First-principles data

We ran DFT (PBEsol) on MgAl₂GeN₄ [I4̄2m] (temperature: 300) and found that its lattice thermal conductivity along c at 300 K by the Boltzmann equation in PBEsol is 81.35 W/(m K).
We ran DFT (PBEsol) on MgHgS₂ (magnesium mercury sulfide) [P4̄m2] (temperature: 300) and found that its lattice thermal conductivity along c at 300 K by the Boltzmann equation in PBEsol is 1.60 W/(m K).
When CaGa₁₀O₁₆ (calcium gallium oxide) [R3m] (temperature: 300, grain: 20) is calculated with DFT (PBEsol), the lattice thermal conductivity along c at 300 K by the Boltzmann equation in PBEsol is 5.70 W/(m K).
We ran DFT (PBEsol) on monoclinic SrBiO₃ (temperature: 300) and found that its lattice thermal conductivity along c at 300 K by the Boltzmann equation in PBEsol is 1.76 W/(m K).
When stannite CuZn2GaSe4 [I-42m] (temperature: 300) is calculated with DFT (PBEsol), the lattice thermal conductivity along c at 300 K by the Boltzmann equation in PBEsol is 11.02 W/(m K).
When wurtzite-stannite Cu2CdGeS4 [Pmn21] (temperature: 300) is calculated with DFT (PBEsol), the lattice thermal conductivity along c at 300 K by the Boltzmann equation in PBEsol is 5.35 W/(m K).
When Ag₂ZnSnS₄ (silver zinc tin sulfide) [I4̄2m] (temperature: 300) is calculated with DFT (PBEsol), the lattice thermal conductivity along c at 300 K by the Boltzmann equation in PBEsol is 1.36 W/(m K).
When LuAuS2 [P63/mmc] (temperature: 300) is calculated with DFT (PBEsol), the lattice thermal conductivity along c at 300 K by the Boltzmann equation in PBEsol is 2.41 W/(m K).